Task: estimate the r²SCAN result for Sr12Au5In [Immm].
Answer: Bader volume averaged over Sr sites 28.9 Å3, Bader volume averaged over Au sites 47.1 Å3 and Bader volume averaged over In sites 74.1 Å3

Task: estimate the r²SCAN result for MgAu2Zn [I-4m2].
Answer: Bader volume averaged over Mg sites 5.5 Å3, Bader volume averaged over Au sites 23.2 Å3 and Bader volume averaged over Zn sites 13.7 Å3